LDA gives calcite-type FeCO3 ((0001) biaxial strain, ε = -0.8%) a net spin moment of 0.80 μB per atom. PBE gives AgCrHfS4 [P2/m] (+1.6% strain along [100], no Poisson relaxation) a net spin moment of 0.43 μB per atom.